Simulation summary

TiNb5W2Co4 (I4/mmm) by HSEsol (remark: doubtful: it includes the strain energy of another functional's geometry) => E_mix (ref. Ti₃WCo₂ and Nb₃WCo₂, both P4/mmm) -37.59 meV/atom